- PdTl$_2$Br$_5$Cl [I4mm]: HSE12 (remark: doubtful: it includes the strain energy of another functional's geometry) formation energy referenced to the Fm-3m phases of PdTl$_2$Cl$_6$ and PdTl$_2$Br$_6$ 1.332 meV atom⁻¹